Calculated properties

* (201)-oriented I2SeTl4 surface (space group Cmce, #64): r2SCAN+rVV10 (remark: perhaps lowered by a distortion) γ_surf 0.14 J/m2
* GeZr2 (space group Pnma, #62): r²SCAN bulk modulus K 119 GPa
* Bi2Sn3Te6 (space group R-3m): HSE06 calculated Eg^dir 0.56 eV
* CoN2Sr2 (space group I4/mmm, #139): PBEsol+DMFT at 600 K with a fixed double counting relative DMFT spectral weight of the magnetic ions at the poorer gap edge (taken as 0 for no gap or a gap set by a wide band) 24 %
* Be2F8K2Sr (space group R-3m, #166): AFQMC on cohesion (with the RPA's size correction) auxiliary-field QMC cohesive energy E_coh 4.94 eV per atom, relative correlation contribution to the cohesive energy 23 %
* AsF6Na (space group Fm-3m, #225): r²SCAN shear modulus of elasticity 11 GPa, Young modulus 28 GPa
* CdLiNaO2 (space group P3m1, #156): AFQMC on cohesion (against r2SCAN) AFQMC correction to the cohesive energy 0.01 eV per atom
* ordered Ta0.5Nb0.5O2 (space group C2/m, #12): r²SCAN shear modulus of elasticity 112 GPa, Young modulus 286 GPa
* Au2LaSi2 (space group I4/mmm, #139): r²SCAN magnetic moment 0.00 μ_B/atom
* half-Heusler BiPtY: the RPA on a second structure type (on r2SCAN's orbitals) ΔE_RPA (ZrBeSi-type phase − this phase) 291 meV/atom
* Fe3GaZr2 (space group P6_3/mmc, #194): r2SCAN+DMFT at 600 K with a fixed double counting, paramagnetic paramagnetic DMFT band gap 0.0 eV, long-lived local magnetic moment (DMFT) 1.07 Bohr magnetons
* CsO8ScSe2 (space group P-3, #147): r2SCAN+rVV10 magnetic moment 0.00 μ_B/atom
* Ni4CuGa3 (space group P4/mmm): PBEsol+DMFT at 600 K with a fixed double counting relative DMFT spectral weight of the magnetic ions at the poorer gap edge (taken as 0 for no gap or a gap set by a wide band) 0.00 %
* O6Si2Sn (space group C2/c, #15): an optimally tuned hybrid (PBE-based) optimally tuned short-range exact-exchange fraction 33.3 %, spread Ω of the Wannier function used in the optimal tuning 0.85 Å²
* hematite (Fe2O3): r²SCAN magnetic moment 0.00 μ_B/atom [experiment: saturation moment per atom = 0.002 μB (α (hematite), in a saturating field, along perpendicular to [111], weak ferromagnetic moment of canted antiferromagnet)]
* orthorhombic BLaO3: r²SCAN bulk modulus K 113 GPa
* defect chalcopyrite Ga2Se4Zn (space group I-4, #82): r²SCAN theoretical density 5.10 g/cc, cohesive energy Ec 3.24 eV per atom [experiment: density = 5.21 g/cm³ (defect chalcopyrite, structure assignment uncertain)]
* (11-1)-oriented BiO4Y surface (space group P2/c, #13): r²SCAN γ_surf 0.88 J/m2
* CuInSSe (space group I2_12_12_1, #24): derived from DFT (r2SCAN) starting DFT (r2SCAN) gap for G0W0 0.24 eV
* CaO5V3 (space group P2_1/m, #11): r2SCAN+U magnetic moment 0.00 μ_B/atom
* NaBa2N (space group R3m): derived from VASP (r2SCAN) and from the RPA on formation and cohesion (on r2SCAN's orbitals) absolute difference between the RPA and DFT formation energies 0.075 eV per atom
* WC-type SZr: r²SCAN ΔHf -1.87 eV per atom
* K2AsS3 (space group C2/m): r²SCAN bulk modulus K 17 GPa
* N9OP (space group P2_1/c, #14): DD-r2SCANH calculated energy band gap 7.81 eV